When the band of the antisymmetric C-H stretch of CH3 bonded to N (2 modes per cell) at the reacting site after the step SiMe3(NMe2) → SiMe3* + NMe2* on clean p(2×2)-reconstructed Ge(100) surface with asymmetric dimers (1.3 nm² surface cell) is calculated with rev-vdW-DF2 (remark: the product may have lower forms), the mean bond distance of the stretching bonds is 1.104 Å.
We ran rev-vdW-DF2 on the band of the Si-N stretch of NH2 bonded to Si (one mode per cell) at the reacting site after the step N-H* + N-HfCl3* → (N)2HfCl2* + HCl (earlier: HfCl4 binds at N-H and loses Cl as HCl) on (0001)-oriented β-Si3N4 with 6.0 NH2 and 6.0 NH surface species per nm² (1.5 nm² surface cell) (remark: the product may have lower forms) and found that its mean bond distance of the stretching bonds is 1.711 Å.
We ran r²SCAN+rVV10 on the band of the C-C stretch of CH3 bonded to C (mixed with the skeletal bend at SiH2 bonded to N and O; bend of OH bonded to Ga and In; the 3rd highest in wavenumber of 3 such; one mode per cell) at the reacting site before the step O-H* + O-SiH2(NHtBu)* → (O)2SiH2* + tBuNH2 (earlier: SiH2(NHtBu)2 binds at O-H and loses NHtBu as tBuNH2) on amorphous InGaZnO4 with 6.9 OH per nm² (1.2 nm² cell) (remark: one small patch, and a learned potential made the glass) and found that its mean bond distance of the stretching bonds is 1.529 Å, its Cartesian spring constant between the bonded atoms along the internuclear axis is 16.8 eV/Å² and its contribution of the assigned motion to the band is 24 %.
We ran r²SCAN+rVV10 on the band of the O-H stretch of OH bonded to Si (one mode per cell) at the reacting site after the step O-H* + SiMe3(OEt) → O-SiMe2(OEt)* + CH4 on α-cristobalite SiO2(101) with 4.9 single silanols per nm² (1.6 nm² cell) (remark: the product may have lower forms) and found that its mean bond distance of the stretching bonds is 0.963 Å and its Cartesian spring constant between the bonded atoms along the internuclear axis is 49.5 eV/Å².
We ran r²SCAN+rVV10 on the band of the La-O stretch of O bonded to La and Mo (mixed with the Mo-O stretch of O bonded to three La and Mo; the higher in wavenumber of 2 such; one mode per cell) at the reacting site after the step MoO2Cl2 → MoO2Cl* + Cl* on bare h-La2O3(0001) (1.2 nm² surface cell) (remark: the product may have lower forms) and found that its mean bond distance of the stretching bonds is 2.431 Å, its Cartesian spring constant between the bonded atoms along the internuclear axis is 3.0 eV/Å² and its contribution of the assigned motion to the band is 54 %.
We ran rev-vdW-DF2 on the band of the antisymmetric C-H stretch of CH2 bonded to C and three Ru (one mode per cell) at the reacting site after the step ZnEt2 → ZnEt* + Et* on pristine Ru(0001) (1.0 nm² surface cell) (remark: the product may have lower forms) and found that its mean bond distance of the stretching bonds is 1.164 Å.
When the band of the antisymmetric B-H stretch of BH2 bonded to two Si (one mode per cell) at the reacting site after the step BH3(g) → BH2* + H* (at neighbouring atoms of two dimers in one row (bare Si and bare Si)) on Si (001) (2×1 phase, H-capped elsewhere) (2.4 nm² surface cell) is calculated with DFT-PBEsol (remark: the product may have lower forms), the mean bond distance of the stretching bonds is 1.206 Å.
We ran DFT-PBEsol on the band of the symmetric Mo-Si stretch of SiH bonded to three Mo (one mode per cell) at the reacting site after the step SiH4 → SiH3* + H* on pristine Mo(110) (1.1 nm² surface cell) (remark: the product may have lower forms) and found that its mean bond distance of the stretching bonds is 2.528 Å.
When the band of the Ga-N stretch of NH2 bonded to Ga (mixed with the torsion of NH2 bonded to Ga; 11 modes per cell) on GaN(0001), with NH2 on three in four of the top Ga atoms and NH3 on the rest (1.0 nm² cell) is calculated with r²SCAN+rVV10 (remark: the slab has an unscreened polarization field), the mean bond distance of the stretching bonds is 1.921 Å, the Cartesian spring constant between the bonded atoms along the internuclear axis is 11.2 eV/Å² and the contribution of the assigned motion to the band is 75 %.
We ran rev-vdW-DF2 on the band of the O-H stretch of hydrogen-bonded OH bonded to two Hf (the lower in wavenumber of 2 such; one mode per cell) at the reacting site after the step O-H* + (O)2HfCl2* → (O)3HfCl* + HCl (earlier: HfCl4 binds at O-H and loses Cl as HCl, then the grafted group loses Cl as HCl to another O-H; one surface proton had also moved) on hydroxylated monoclinic HfO2(001), with 7.6 bridging OH per nm² (1.1 nm² cell) (remark: the product may have lower forms) and found that its mean bond distance of the stretching bonds is 1.020 Å.
When the band of the Ir-H stretch of IrH bonded to 9 Ir (one mode per cell) at the reacting site after the step OH* → O* + H* (earlier: OH is adsorbed alone) on pristine Ir(111) (1.0 nm² surface cell) is calculated with rev-vdW-DF2 (remark: the product may have lower forms), the mean bond distance of the stretching bonds is 1.606 Å.
When the band of the Hf-O stretch of O bonded to Hf and two Zr (one mode per cell) at the reacting site after the step O-H* + HfCl4 → O-HfCl3* + HCl on hydroxylated monoclinic ZrO2(-111) slab carrying 4.5 bridging OH groups per square nanometer (1.3 nm² surface cell) is calculated with rev-vdW-DF2 (remark: the product may have lower forms), the mean bond distance of the stretching bonds is 2.019 Å.